Simulation summary

r2SCAN+rVV10 gives the reaction O-H* + Mo(NtBu)2(NMe2)2 → O-Mo(NtBu)2(NMe2)* + HNMe2 (Mo(NtBu)2(NMe2)2 = bis(tert-butylimido)bis(dimethylamido)molybdenum) at a full inhibitor layer of aniline (bound by aniline + OH* → C6H6N* + H2O; 4.5 per nm²), less one molecule per cell, on amorphous Al2O3 surface with an OH density of 7.2 nm⁻² (1.11 nm² cell) (remark: not checked against measurements; from a constrained structure, not a true saddle; one patch of a glass that a learned potential made; the slab has a lower form) a transition-state energy (relative to the separated reactants) of 5.41 eV and a shift of the transition-state energy by the inhibitor (inhibited less uninhibited surface, each at its best site) of 6.60 eV. optB88-vdW//r2SCAN+rVV10 predicts that the reaction Ru(EtCp)(NC4H4) → C11H12NRu* + H* (by C-H scission; Ru(EtCp)(NC4H4) = (ethylcyclopentadienyl)(pyrrolyl)ruthenium) at a full inhibitor layer of acetic acid (bound by AcOH → C2H3O2* + ½ H2; 7.6 per nm²) on Ru(0001) (clean surface) (1.57 nm² cell) (remark: not checked against measurements; an inhibitor lifts off the surface, over an unknown barrier; from a constrained structure, not a true saddle; includes a rearrangement of the surface; the inhibitors move aside, over an unknown barrier) has a transition-state energy (relative to the separated reactants) of 5.29 eV, an activation barrier (from the adsorbed state) of 5.99 eV and a shift of the transition-state energy by the inhibitor (inhibited less uninhibited surface, each at its best site) of 8.22 eV. ωB97M-V//r2SCAN+rVV10 gives the reaction O-[C5H13O2Si]* + Mo(NtBu)2(NMe2)2 → O-Mo(NtBu)2(NMe2)* + [C5H13O2Si]NMe2 (Mo(NtBu)2(NMe2)2 = bis(tert-butylimido)bis(dimethylamido)molybdenum) at a full inhibitor layer of trimethoxy(propyl)silane (bound by Si(nPr)(OMe)3 + H* → SiC5H13O2* + CH4O; 2.8 per nm²), less one molecule per cell, on amorphous SiO2 with 4.1 OH per nm² (1.45 nm² cell) (remark: not checked against measurements; an unconfirmed saddle; one patch of a glass that a learned potential made; the slab has a lower form) a transition-state energy (relative to the separated reactants) of 1.01 eV and an activation barrier (from the adsorbed state) of 2.10 eV. r2SCAN+rVV10 predicts that the reaction [C2H2N3]* + Hf(NMe2)4 → NMe2* + [C2H2N3]Hf(NMe2)3* (Hf(NMe2)4 = tetrakis(dimethylamido)hafnium) at a full inhibitor layer of 1,2,4-triazole (bound by triazole + OH* → C2H2N3* + H2O; 4.2 per nm²) on amorphous HfO2 with 6.7 OH per nm² (1.19 nm² cell) (remark: not checked against measurements; an unconfirmed saddle; one patch of a glass that a learned potential made) has a transition-state energy (relative to the separated reactants) of -0.14 eV and an activation barrier (from the adsorbed state) of 1.19 eV.